Calculations on the gas-phase addition OsO4 + HI → OsO3(OH)I with ωB97X-D3(BJ) yield a net atomic charge of Os in the product from Hirshfeld population analysis of 0.86 e.
With r2SCAN with a full core hole, we obtain for an O atom (neighbours In at 2.12 Å (which has 5 O), In at 2.18 Å (6 O), In at 2.22 Å (5 O), In at 2.23 Å (6 O); 2.38 Å from the defect) at an O vacancy (charge +2; the missing O was bonded to 3 In and 1 Zn; nearest metals Zn at 1.9 Å, In at 2.1 Å, In at 2.4 Å, In at 2.9 Å and In at 3.3 Å) in amorphous In-Zn-O with In:Zn = 2:1 (1 eV broadening, energy scale calibrated to ZnO's measured peak) (remark: not checked against measurements; a learned potential made the glass; includes a lasting rearrangement of the glass) a X-ray absorption cross-section σ at O K-edge peak 1 of 3 of 1.09 Mb, an O K-edge XANES peak height (absolute cross section, 2nd of 3 peaks) of 0.64 Mb and an O K-edge NEXAFS cross section at the 3rd of 3 maxima of 0.79 Mb.
With HSE06 on r2SCAN geometries, we obtain for an O atom (bonded to 2 In and 2 Zn; 3.69 Å from the defect) at an O vacancy with one H 4.3 Å away (charge +1; as H on metal; the missing O was bonded to 2 In and 1 Ga; the metals nearest to the vacant site are Ga at 1.9 Å, In at 2.4 Å, In at 2.9 Å, Zn at 3.3 Å and Zn at 4.0 Å) in low-density amorphous InGaZnO4 (4.75 g/cm³) (remark: such values missed their lab check; a learned potential made the glass) a ¹⁷O QCC (C_Q) of -2.77 MHz.
Calculations on an O atom (bonded to 1 H at 1.00 Å, 1 Ga at 1.84 Å and 1 Zn at 2.02 Å; bonded to the added H; 0.7 Å into the amorphous InGa3Zn2O8 from the interface) at N on O's site with added H (charge +4; spin moment 2 μB; 0.4 Å into the amorphous InGa3Zn2O8 from the interface) in a stack of Al2O3 on InGa3Zn2O8 (both amorphous) with hybrid DFT (HSE06) (remark: one small model of the interface; includes a wider rearrangement of the stack; an unsure alignment) yield a q_IAO(O) in the ground state of -0.86 e.